Simulation summary

[r2SCAN+rVV10] GeNbTe₄ [#36]: minimum Ge–Te interatomic distance = 2.68 angstrom, minimum Ge–Nb interatomic distance = 2.77 angstrom, minimum Nb–Te interatomic distance = 2.85 angstrom
[DFT-r2SCAN] Li₇H₅O [#63]: Vzz(O) = -3.72 ×10²¹ V/m², oxygen electric field gradient (EFG) asymmetry parameter = 0.70, modulus of the oxygen nuclear quadrupole coupling e²Qq/h = 2.30 MHz, position of the highest-frequency peak in the oxygen NQR spectrum = 0.639 MHz
[DFT-r2SCAN] NbNiAu [#187]: electron occupation of the 4d subshell per niobium atom = 4.4, occupied Nb 4d band centre relative to EF = -2.27 eV, electron occupation of the 3d subshell per nickel atom = 8.8, occupied Ni 3d band centre relative to EF = -1.42 eV, electron occupation of the 5d subshell per gold atom = 9.5, occupied Au 5d band centre relative to EF = -5.39 eV
[r2SCAN+rVV10] InAlSe₃ [#169]: mean atomic volume = 26.6 Å^3/atom